Calculated properties

tetragonal Zr4FeAg intermetallic (space group P4/mcc), (101) surface, 8.4 Å film
functional: DFT (PBEsol)
specific surface energy: 1.8 J/m2

orthorhombic barium iridium germanide Ba3Ir4Ge16 (space group Fmmm), neutral vacancy on the germanium sublattice (V_{Ge}) (site 1 of 4), 46-atom cell
functional: r2SCAN meta-GGA
N(E) within ~0.4 eV of EF: 0.388 states/eV per atom